Crystal, Space group, Theory, Result
TaCu3S4, P-43m, GGA-PBEsol, shear modulus (Hill average) 18.68 GPa; Young's modulus (Hill average) 52.50 GPa; elastic constant C11 113.8 GPa; elastic constant C12 82.16 GPa; elastic constant C44 20.89 GPa
SnGe3Si8, P3m1, GGA-PBEsol, shear modulus (Hill average) 49.01 GPa; Young's modulus (Hill average) 122.1 GPa; elastic constant C11 147.8 GPa; elastic constant C12 50.32 GPa; elastic constant C13 38.52 GPa; elastic constant C33 168.6 GPa
AlMg2Hg3Y3La3, Imm2, MACE-MPA-0 (machine-learned potential), shear modulus (Hill average) 18.25 GPa; Young's modulus (Hill average) 48.50 GPa; Poisson's ratio (Hill average) 0.328; longitudinal speed of sound in a polycrystal 3.264 km/s; transverse speed of sound in a polycrystal 1.650 km/s; elastic Debye temperature 181.2 K
PbSrBa2Se4, P2/m, PET-OMat-S (machine-learned potential), shear modulus (Hill average) 22.47 GPa; Young's modulus (Hill average) 56.45 GPa; Poisson's ratio (Hill average) 0.256; longitudinal speed of sound in a polycrystal 3.557 km/s; transverse speed of sound in a polycrystal 2.038 km/s; elastic Debye temperature 208.1 K
Bi2Sn2STe4, P-3m1, LDA, shear modulus (Hill average) 27.19 GPa; Young's modulus (Hill average) 67.48 GPa; elastic constant C11 86.26 GPa; elastic constant C12 23.53 GPa; elastic constant C13 30.29 GPa
ordered LiBa0.75Sr0.25P, C2/m, GGA-PBEsol, shear modulus (Hill average) 32.35 GPa; Young's modulus (Hill average) 77.92 GPa; highest zone-centre vibration of the computed cell 392.6 cm⁻¹; energy of mixing from LiBaP and LiSrP in the P63/mmc structure 4.540 meV/atom; Poisson's ratio (Hill average) 0.204; longitudinal speed of sound in a polycrystal 4.806 km/s
InPt2Y2, Immm, PET-OMat-S (machine-learned potential), shear modulus (Hill average) 32.65 GPa; Young's modulus (Hill average) 88.53 GPa; Poisson's ratio (Hill average) 0.356; longitudinal speed of sound in a polycrystal 3.792 km/s; transverse speed of sound in a polycrystal 1.793 km/s; elastic Debye temperature 213.3 K
AlCuPtZr, F-43m, MACE-MPA-0 (machine-learned potential), shear modulus (Hill average) 31.53 GPa; Young's modulus (Hill average) 88.59 GPa; elastic constant C11 175.2 GPa; elastic constant C12 145.5 GPa; elastic constant C44 51.90 GPa; Poisson's ratio (Hill average) 0.405
Co4Zr3Ge4, Immm, PET-OMat-S (machine-learned potential), shear modulus (Hill average) 87.07 GPa; Young's modulus (Hill average) 220.8 GPa; Poisson's ratio (Hill average) 0.268; longitudinal speed of sound in a polycrystal 5.849 km/s; transverse speed of sound in a polycrystal 3.294 km/s; elastic Debye temperature 441.9 K
tetragonal WBaO4, -, PET-OMAD-S (machine-learned potential), shear modulus (Hill average) 24.51 GPa; Young's modulus (Hill average) 64.74 GPa; elastic constant C11 93.76 GPa; elastic constant C12 56.44 GPa; elastic constant C13 41.36 GPa; elastic constant C33 80.93 GPa
Ti4W3Al, Pmmm, MACE-MPA-0 (machine-learned potential), shear modulus (Hill average) 56.07 GPa; Young's modulus (Hill average) 149.4 GPa; Poisson's ratio (Hill average) 0.333; longitudinal speed of sound in a polycrystal 4.729 km/s; transverse speed of sound in a polycrystal 2.369 km/s; elastic Debye temperature 314.0 K
AlPtRuMn, F-43m, PET-OMat-S (machine-learned potential), shear modulus (Hill average) 97.85 GPa; Young's modulus (Hill average) 252.6 GPa; elastic constant C11 296.6 GPa; elastic constant C12 153.3 GPa; elastic constant C44 120.6 GPa; Poisson's ratio (Hill average) 0.291